DFT results

orthorhombic hafnium dioxide (HfO2) (space group Pca21), silicon atom occupying a hafnium lattice site, in its lowest form at each charge
functional: HSE06
remark: not checked against measurements
transition level above valence band (0/-1): 4.96 eV
pressure coefficient of the transition level's height above the valence band (0/-1): 36 meV/GPa
pressure coefficient of the transition level's depth below the conduction band (0/-1): -27 meV/GPa

ScAl7N8 (space group Cm), interstitial As, an ordered alloy
functional: G₀W₀@r²SCAN + r²SCAN relaxation energies
remark: a lower state may be missing; the host's gap may be too narrow; not converged with the cell's size; not checked against measurements
transition level above valence band (0/-1): 3.80 eV

4H-carborundum (space group P63mc), interstitial nickel, net spin 1 μB at charge +1 and 0 μB at charge 0
functional: r²SCAN
remark: this method missed its lab check
transition level above valence band (+1/0): 0.22 eV
transition level below conduction band (+1/0): 2.39 eV

V_Se+V_Se pair on adjacent sites of one surface sublayer in unsupported monolayer 1T-PtSe2
functional: r²SCAN+rVV10 + SOC
remark: an unsure charge correction; such values missed their lab check
transition level above valence band (+2/+1): -0.72 eV
transition level below conduction band (+2/+1): 2.12 eV
transition level relative to the vacuum level (+2/+1): -6.47 eV

sinoite (disilicon dinitride oxide), interstitial boron
functional: DD-RSH-CAM
remark: a lower state may be missing; the host's gap may be too wide; this method missed its lab check
transition level above valence band (0/-1): 4.28 eV
transition level below conduction band (0/-1): 3.82 eV
transition level above valence band (-1/-2): 6.33 eV
transition level below conduction band (-1/-2): 1.78 eV

alpha-Si3N4 (space group P31c), Bi on Si's site, on the 6c site with 4 N neighbours at a mean 1.74 Å
functional: r²SCAN with HSE06 band edges + a polaron self-interaction correction
remark: spin-orbit coupling matters here, and is left out; a charge may not be stable; the host's gap may be too narrow; this method missed its lab check
transition level above valence band (0/-1): 2.53 eV
transition level below conduction band (0/-1): 3.60 eV

anatase titanium(IV) oxide, bromine atom occupying an oxygen lattice site
functional: r²SCAN with HSE06 band edges + a hydrogenic model with r²SCAN's band mass
remark: the host's gap is unsure; this method missed its lab check
transition level above valence band (+1/0): 3.63 eV
transition level below conduction band (+1/0): 0.00 eV

MgO (space group Fm-3m), interstitial Pt
functional: DD-RSH-CAM
remark: a lower state may be missing; the guest may have taken a host atom's site; spin-orbit coupling matters here, and is left out; less sure for a partly filled d or f shell; the host's gap may be too wide; this method missed its lab check
transition level above valence band (+4/+2): 1.96 eV
transition level below conduction band (+4/+2): 6.57 eV

diamond cubic elemental silicon, interstitial manganese, net spin 4 μB at charge +1 and 3 μB at charge 0
functional: r²SCAN
remark: this method missed its lab check
transition level above valence band (+1/0): 0.47 eV
transition level below conduction band (+1/0): 0.31 eV
measured: Si (Fd-3m): defect level above the valence band = 0.75 eV (for Mn, donor (0/+), interstitial), defect level below the conduction band = 0.42 eV (for Mn, donor 0/+, interstitial)

an extra Ag atom in amorphous As2Se3, mean over cells' lowest sites
functional: HSE06 on r²SCAN geometries
remark: not checked against measurements; a learned potential made the glass; the guest binds to a flaw of the glass in some cells
transition level above valence band (+1/-1): 1.00 eV

Fe_W with an adjacent S vacancy in freestanding single-layer 2H-WS2
functional: dielectric-dependent range-separated hybrid r²SCAN
remark: such values missed their lab check
transition level above valence band (-1/-2): 2.74 eV
transition level below conduction band (-1/-2): 0.19 eV
transition level relative to the vacuum level (-1/-2): -3.69 eV

C-type yttrium(III) oxide, sulfur atom occupying an oxygen lattice site
functional: DD-RSH-CAM
remark: an unsure finite-size correction; the host's gap may be too wide
transition level above valence band (+6/+2): 2.18 eV
transition level below conduction band (+6/+2): 4.90 eV